First-principles data

ZnMgC₂N₄ in P2/m was studied in DFT (r2SCAN), where its energy of mixing ΔE_mix (reference states: MgCN₂ and ZnCN₂, both in space group R-3m) equals 0.933 meV atom⁻¹.